- NiPd2Pt3Co4 (P4/mmm, No. 123), (1 1 0) surface, 3.8-Å-thick slab: PBEsol+DMFT maximum long-time d-shell magnetic moment in the paramagnetic phase 1.745 μ_B, maximum short-time (τ = 0) d-shell moment 1.957 μ_B, quasi-particle mass in units of the bare band mass 4.154